{"compound": "Fe₃CoB₄", "space_group": "No. 6", "system": "under uniaxial strain of +3% in the [010] direction, other dimensions fixed", "method": "PBE", "remark": "doubtful", "strain energy [meV atom⁻¹]": 9.445}